Simulation summary

When an R-type MoS2 homobilayer switching from AbA BcB to AbA CaC stacking by interlayer sliding (-1% in-plane biaxial strain, sites labeled bottom to top, uppercase for anions and lowercase for cations) is calculated with LDA (remark: the same calculation in r2SCAN+rVV10 missed its lab check), the shear domain wall thickness in the FK model is 3.67 nm. We ran LDA on an R-type H-MoTe2 homobilayer undergoing interlayer translation from AbA BcB to AbA CaC registry (+1% in-plane biaxial strain, sites labeled bottom to top, uppercase for anions and lowercase for cations) (remark: the same calculation in r2SCAN+rVV10 missed its lab check) and found that its shear domain wall thickness in the FK model is 2.89 nm.